Calculated properties

indium monophosphide (InP) [F-43m], interstitial Be at the In core of the 30° Shockley partial, Burgers vector 1/6⟨112⟩, line along ⟨110⟩, glide plane (111), core structure: glide set, with its core atoms paired along the line, one defect per 16.7 Å of line by HSE06 on r²SCAN geometries (remark: not checked against measurements; includes the potential of a charged line, which depends on the cell) → ε(+2/0) − E_VBM,bulk at the core 1.06 eV
aluminium antimonide (AlSb) [F-43m], Sb on Al's site at the Al core of the 90° Shockley partial, Burgers vector 1/6⟨112⟩, line along ⟨110⟩, glide plane (111), core structure: glide set, with the double-period reconstruction, one defect per 17.5 Å of line by r²SCAN (remark: not checked against measurements; includes the potential of a charged line, which depends on the cell) → ε(+2/+1) − E_VBM,bulk at the core 0.64 eV